Computed values

Mg4HgSTe4 in R3m; r2SCAN; volume: 31.8 Å³ per atom
LiGeNO in Pmmn; r²SCAN+D3(BJ); static permittivity: 19.6
TiAlO3 in R-3, +1% biaxial strain in the (0001) plane, other dimensions held; GAM; calculated band gap: 0.00 eV
Pb4SSeTe2 in P3m1; r²SCAN+SOC; mean electron mass: 0.29 electron masses
BiLi2SbS4 in P2/m; PBEsol; lowest optical phonon at the zone centre (negative if imaginary): 22.42 cm⁻¹
AgCs5Cl4 in I4/mmm; PBEsol; mean electron mass: 0.36 electron masses
Ba2SH2 in P-3m1; HSE06; calculated band gap: 3.01 eV
Sn4SSeTe2 in R3m, +1.2% biaxial strain in the (11-20) plane; PET-OMat-S (machine-learned potential); energy relative to the unstrained cell: 1.618 meV/atom; mean in-plane stress, positive in tension: 0.664 GPa